First-principles data

KAgI<sub>2</sub> in No. 164
functional: DFT (r2SCAN)
mass density: 4.685 g cm⁻³
average distance from each atom to its closest neighbor: 3.205 Å
length of lattice vector a: 4.566 Å
lattice constant c: 7.869 Å
mean distance d<sub>avg</sub> of the 6 nearest atoms from the I site: 3.299 Å

face-centered cubic Ru
functional: DFT-PBEsol
remark: doubtful
mass density: 12.56 g cm⁻³
experimental value: Ru (hcp, P63/mmc): density 12.3 g/cm³ (300 K)